DFT results

Ag₂Te₂O₇ (Imma), electrons as charge carriers by HSE06+SOC → thermoelectric power at 900 K and a carrier density of 1e+18 cm⁻³ -346 μV K⁻¹, thermoelectric power at 900 K and a carrier density of 1e+19 cm⁻³ -319 μV K⁻¹, thermoelectric power at 900 K and a carrier density of 1e+20 cm⁻³ -162 μV K⁻¹